MgNbOsAl (F-43m) by GGA-PBEsol => B$_0$ 183 GPa
Sn$_2$Si$_5$C (P3m1) by GGA-PBEsol => density of states within about 0.2 eV of the Fermi energy 0.288 states/eV per atom